Calculations on the (001) Rb2Te5 surface (#12) (10.2 Å thick layer) with vdW-DF2 (remark: doubtful: it includes the strain energy of another functional's geometry) yield a surface energy γ of 0.20 J/m^2.